Formula  Space group  Theory  Result
ScTl  P4/mmm  r2SCAN meta-GGA  majority-minus-minority spin polarisation of the current 0.00 %; ωp,min over all directions 3.90 eV; maximum directional plasma frequency ωp,max 4.75 eV; product of bulk resistivity and electron mean free path 15.7 10⁻¹⁶ Ω m²; ρ0λ along the optimal transport axis 13.8 10⁻¹⁶ Ω m²; worst-axis ρλ product 21.5 10⁻¹⁶ Ω m²
orthorhombic S₂Sc₃Si  Immm  r2SCAN meta-GGA  majority-minus-minority spin polarisation of the current 0.00 %; ωp,min over all directions 3.89 eV; maximum directional plasma frequency ωp,max 4.49 eV; product of bulk resistivity and electron mean free path 19.3 10⁻¹⁶ Ω m²; ρ0λ along the optimal transport axis 17.2 10⁻¹⁶ Ω m²; worst-axis ρλ product 21.3 10⁻¹⁶ Ω m²
monoclinic NbSe₃Ta  P2₁/m  r2SCAN+rVV10  majority-minus-minority spin polarisation of the current 0.00 %; rms Fermi velocity 3.11 10⁵ m/s; ωp,min over all directions 1.45 eV; product of bulk resistivity and electron mean free path 43.0 10⁻¹⁶ Ω m²; ρ0λ along the optimal transport axis 28.7 10⁻¹⁶ Ω m²; worst-axis ρλ product 72.3 10⁻¹⁶ Ω m²
CrB-type SiY  -  r2SCAN+rVV10  majority-minus-minority spin polarisation of the current 0.00 %; rms Fermi velocity 5.12 10⁵ m/s; ωp,min over all directions 2.10 eV; product of bulk resistivity and electron mean free path 17.6 10⁻¹⁶ Ω m²; ρ0λ along the optimal transport axis 8.1 10⁻¹⁶ Ω m²; worst-axis ρλ product 57.1 10⁻¹⁶ Ω m²
rhombohedral C₃TlZr₄  R-3m  r2SCAN meta-GGA  majority-minus-minority spin polarisation of the current 0.00 %; ωp,min over all directions 2.64 eV; maximum directional plasma frequency ωp,max 3.60 eV; product of bulk resistivity and electron mean free path 25.3 10⁻¹⁶ Ω m²; ρ0λ along the optimal transport axis 21.5 10⁻¹⁶ Ω m²; worst-axis ρλ product 39.7 10⁻¹⁶ Ω m²
monoclinic Li₆Mg₃Tl  P2₁/m  r2SCAN meta-GGA  majority-minus-minority spin polarisation of the current 0.00 %; ωp,min over all directions 4.63 eV; maximum directional plasma frequency ωp,max 5.88 eV; product of bulk resistivity and electron mean free path 14.7 10⁻¹⁶ Ω m²; ρ0λ along the optimal transport axis 11.4 10⁻¹⁶ Ω m²; worst-axis ρλ product 18.6 10⁻¹⁶ Ω m²
cubic BaPRh  P2₁3  r2SCAN meta-GGA  majority-minus-minority spin polarisation of the current 0.00 %; ωp,min over all directions 2.29 eV; maximum directional plasma frequency ωp,max 2.29 eV; product of bulk resistivity and electron mean free path 39.8 10⁻¹⁶ Ω m²; ρ0λ along the optimal transport axis 39.8 10⁻¹⁶ Ω m²; worst-axis ρλ product 39.8 10⁻¹⁶ Ω m²
tetragonal Mg₃Y₂  I4/mmm  r2SCAN meta-GGA  majority-minus-minority spin polarisation of the current 0.00 %; ωp,min over all directions 2.90 eV; maximum directional plasma frequency ωp,max 3.95 eV; product of bulk resistivity and electron mean free path 21.8 10⁻¹⁶ Ω m²; ρ0λ along the optimal transport axis 18.5 10⁻¹⁶ Ω m²; worst-axis ρλ product 34.3 10⁻¹⁶ Ω m²
monoclinic GaSr₂  C2/m  r2SCAN meta-GGA  majority-minus-minority spin polarisation of the current 0.00 %; ωp,min over all directions 1.66 eV; maximum directional plasma frequency ωp,max 2.38 eV; product of bulk resistivity and electron mean free path 36.8 10⁻¹⁶ Ω m²; ρ0λ along the optimal transport axis 31.6 10⁻¹⁶ Ω m²; worst-axis ρλ product 51.0 10⁻¹⁶ Ω m²
tetragonal Ag₄Au₃Ga  I4/mmm  r2SCAN+rVV10  majority-minus-minority spin polarisation of the current 0.00 %; rms Fermi velocity 11.44 10⁵ m/s; ωp,min over all directions 5.54 eV; product of bulk resistivity and electron mean free path 12.4 10⁻¹⁶ Ω m²; ρ0λ along the optimal transport axis 10.8 10⁻¹⁶ Ω m²; worst-axis ρλ product 17.8 10⁻¹⁶ Ω m²
B2 NiAl  Pm-3m  r2SCAN meta-GGA  majority-minus-minority spin polarisation of the current 0.00 %; ωp,min over all directions 7.34 eV; maximum directional plasma frequency ωp,max 7.34 eV; product of bulk resistivity and electron mean free path 7.3 10⁻¹⁶ Ω m²; ρ0λ along the optimal transport axis 7.3 10⁻¹⁶ Ω m²; worst-axis ρλ product 7.3 10⁻¹⁶ Ω m²
orthorhombic BaCdPd₂  Pmmn  r2SCAN+rVV10  majority-minus-minority spin polarisation of the current 0.00 %; rms Fermi velocity 6.50 10⁵ m/s; ωp,min over all directions 2.33 eV; product of bulk resistivity and electron mean free path 21.5 10⁻¹⁶ Ω m²; ρ0λ along the optimal transport axis 13.4 10⁻¹⁶ Ω m²; worst-axis ρλ product 51.2 10⁻¹⁶ Ω m²